Simulation summary

| formula | symmetry | method | abs. cross section per particle volume (small sphere in water, 400–700 nm) [μm²/μm³] | abs. cross section per particle volume (small sphere in water, 700–1350 nm) [μm²/μm³] |
|---|---|---|---|---|
| HfPd2Zn | I4/mmm | DFT-r2SCAN | 13 | 4.3 |
| Ba6Sn2OS | Fm-3m | r2SCAN+rVV10 | 19 | 5.7 |
| ScAgZn | P6_3/mmc | DFT-r2SCAN | 25 | 5.8 |
| CaLaPt8B2 | P6/mmm | DFT-r2SCAN | 14 | 4.0 |
| Zr6SnBi | Pm-3 | DFT-r2SCAN | 17 | 5.5 |
| Sc4SnAsTe2 | P2/m | DFT-r2SCAN | 14 | 6.2 |
| Y4Mg5Ag | C2/m | DFT-r2SCAN | 22 | 6.5 |
| Ba2Au4In3Sn | P-4m2 | DFT-r2SCAN | 25 | 4.8 |
| Ba2ScRhO6 | Fm-3m | DFT-r2SCAN | 9.8 | 4.9 |
| TaRh6Sn | P4/mmm | DFT-r2SCAN | 8.8 | 3.3 |
| LaAlSi | P-6m2 | DFT-r2SCAN | 17 | 4.6 |
| In2Sn | Fm-3m | DFT-r2SCAN | 9.7 | 2.3 |
| Sc6Te2S | C2/m | DFT-r2SCAN | 21 | 7.0 |
| Sc5Se4S | I4/m | DFT-r2SCAN | 34 | 9.8 |
| CuScGeTe3 | Cmcm | r2SCAN+rVV10 | 10 | 1.7 |
| MnPtCuGa | F-43m | DFT-r2SCAN | 22 | 7.9 |
| Y2PTe | R3m | r2SCAN+rVV10 | 11 | 6.4 |
| Ti2Mo6Al | C2/m | DFT-r2SCAN | 9.6 | 3.3 |
| Sr2Pd2Bi | Immm | r2SCAN+rVV10 | 19 | 7.7 |
| Sc6Mg5Al | Cmmm | DFT-r2SCAN | 23 | 6.0 |
| rock-salt EuS | Fm-3m | r2SCAN+rVV10 | 9.4 | 13 |
| Ti3NbIn2C2 | P3m1 | DFT-r2SCAN | 13 | 4.9 |
| Ba2Ag4In3Ga | P-4m2 | DFT-r2SCAN | 33 | 4.4 |
| LaZrTaN3 | P2_1/m | DFT-r2SCAN | 14 | 8.2 |
| BaAu2P | I-4m2 | r2SCAN+rVV10 | 7.6 | 8.7 |
| Pu2N2Te | I4/mmm | DFT-r2SCAN | 13 | 6.2 |
| MgRh2Si | Fm-3m | DFT-r2SCAN | 17 | 6.9 |
| Sr2CuIn3 | Fmmm | DFT-r2SCAN | 29 | 6.0 |
| HfPdGa | P-62m | DFT-r2SCAN | 12 | 3.6 |
| Sr2AgZn | Fm-3m | DFT-r2SCAN | 35 | 8.7 |
| YTaFe4 | F-43m | DFT-r2SCAN | 12 | 3.3 |
| Pt2RhSn | P4/mmm | DFT-r2SCAN | 10 | 2.2 |